DFT results

compound	symmetry	functional	result
Sn4TeS3	Pm	HSE06	theoretical minimum direct band gap 1.07 eV; bandgap calculated with spin–orbit coupling (SOC) 0.66 eV
Zn3Al2S6	R3	HSE06	theoretical minimum direct band gap 3.71 eV; density 3.17 g/cm³; decomposition energy ΔE_d (compound minus competing phases) 30 meV/atom